Computed values

Task: estimate the PBEsol result for orthorhombic Ta₄V(010) [No. 69] (thickness t = 4.6 Å).
Answer: surface energy γ 2.6 J m⁻²

Task: estimate the PBEsol result for the (10-10) surface of HfZr2N3 [P-3m1] (11.1 Å film).
Answer: surface energy γ 2.8 J m⁻²

Task: estimate the MACE-MPA-0 (machine-learned potential) result for the (010) surface of MgCd4STe4 [Cm] (9.1 Å film).
Answer: surface energy γ 0.2 J m⁻²

Q: What does PBE give for orthorhombic CHfTi(100) [No. 65] (thickness t = 14.1 Å)?
A: The surface energy γ is 2.2 J m⁻².

Task: estimate the PBE result for monoclinic Fe₂NiPt₃(001) [No. 10] (thickness t = 6.6 Å).
Answer: surface energy γ 1.8 J m⁻²

Q: What does PBEsol give for the (100) surface of Cu2GaBS4 [I-4] (12.7 Å film)?
A: The surface energy γ is 1.1 J m⁻².

Task: estimate the r2SCAN result for cubic gold(001) [No. 229] (thickness t = 8.3 Å) (remark: doubtful: it includes the strain energy of another functional's geometry).
Answer: surface energy γ 1.2 J m⁻²
Experiment gives Au (Fm-3m) a mean surface energy of 1.35 J/m².

Task: estimate the PBEsol result for tetragonal NbRu₂Ti(110) [No. 123] (thickness t = 4.3 Å).
Answer: surface energy γ 2.4 J m⁻²

Q: What does PET-MAD-S 1.6 (machine-learned potential) give for tetragonal platinum dibismuthide(100) [No. 139] (thickness t = 6.8 Å)?
A: The surface energy γ is 0.5 J m⁻².

Task: estimate the r2SCAN result for the (001) surface of rock-salt AgBr [Fm-3m] (14.6 Å film) (remark: doubtful: it includes the strain energy of another functional's geometry).
Answer: surface energy γ 0.2 J m⁻²

Q: What does WC give for B2 CoFe(110) (thickness t = 11.9 Å) (remark: doubtful: it includes the strain energy of another functional's geometry)?
A: The surface energy γ is 2.6 J m⁻².

Q: What does SevenNet-l3i5+D3(BJ) (machine-learned potential) give for monoclinic Mg₄Se₃Te(010) [No. 8] (thickness t = 8.6 Å)?
A: The surface energy γ is 0.6 J m⁻².

Task: estimate the PBE result for rhombohedral yttrium oxide(0001) [No. 167] (thickness t = 7.6 Å).
Answer: surface energy γ 1.3 J m⁻²
In experiments on Y2O3 (cubic, Ia-3), the mean surface energy is 1.66 J/m² (surface enthalpy).

Task: estimate the PBEsol result for cubic AuGaLi₂(110) [No. 216] (thickness t = 4.4 Å).
Answer: surface energy γ 0.8 J m⁻²

Task: estimate the r2SCAN result for the (11-20) surface of MgCdSSe [P3m1] (10.4 Å film).
Answer: surface energy γ 0.4 J m⁻²

Q: What does r2SCAN give for tetragonal O₄TiV(100) [No. 119] (thickness t = 5.7 Å) (remark: doubtful: it includes the strain energy of another functional's geometry)?
A: The surface energy γ is 0.6 J m⁻².

Task: estimate the PBE result for orthorhombic palladium diselenide(100) (thickness t = 9.5 Å).
Answer: surface energy γ 0.2 J m⁻²

Q: What does PET-OMAD-S (machine-learned potential) give for orthorhombic Al₂Ga(001) [No. 71] (thickness t = 8.7 Å)?
A: The surface energy γ is 1.0 J m⁻².

Task: estimate the PBEsol result for tetragonal Na₄SSe(101) [No. 123] (thickness t = 11.5 Å).
Answer: surface energy γ 0.3 J m⁻²

Task: estimate the PBE result for the (100) surface of Ni2GaAs [Pmn21] (3.5 Å film).
Answer: surface energy γ 1.0 J m⁻²

Task: estimate the r2SCAN result for orthorhombic calcium iodide(001) [No. 58] (thickness t = 6.8 Å).
Answer: surface energy γ 0.3 J m⁻²

Q: What does PBEsol give for monoclinic N₂OSiTi(010) [No. 9] (thickness t = 5.8 Å)?
A: The surface energy γ is 1.6 J m⁻².

Task: estimate the PBEsol result for trigonal AlGaN₂(112̄0) [No. 156] (thickness t = 9.4 Å).
Answer: surface energy γ 2.1 J m⁻²

Task: estimate the rigid-ion Morse (force field) result for the (110) face of thortveitite (scandium disilicate) (thickness t = 10.1 Å).
Answer: surface energy γ 1.2 J m⁻²